Compound & Symmetry & Method & Calculated band gap [eV] \\
\hline
Sr2NiV11O22 & Pm & HSE06 & 1.43 \\
Al4Ga2PdLa & #123 & r2SCAN & 0.00 \\
Mn4OF6 & #186 & r2SCAN+U & 2.95 \\
Ta2FeBa3O9 & #12 & HSE06 & 2.39 \\
AuIrCa6 & #163 & r2SCAN & 0.00 \\
Cr4TaTi & #216 & r2SCAN & 0.00 \\
Sn2Tl2Se3 & #12 & HSE06 & 0.16 \\
rhombohedral Cr2Se3 & R-3 & HSE06 & 0.00 \\
AcCI & #12 & HSE06 & 0.00 \\
VPaO5 & #15 & HSE06 & 4.43 \\
K4P2O6·4H2O & #9 & HSE06 & 6.01 \\
RhCuS2 & #11 & HSE06 & 1.61 \\